formula, case, method, effective coordination number of Eu, mean bond distance of Eu to its bonded neighbours [Å], effective coordination number of Hf, mean bond distance of Hf to its bonded neighbours [Å], effective coordination number of O, mean bond distance of O to its bonded neighbours [Å]
centrosymmetric orthorhombic (Pbcn) HfO2 with Eu dopants on 6.25% of the metal sites and dopant-compensating vacancies on 1.56% of the O sites, "fully relaxed, single Hf30Eu2O63 SQS", r²SCAN+rVV10, 5.7, 2.292, 5.7, 2.079, 2.9, 2.085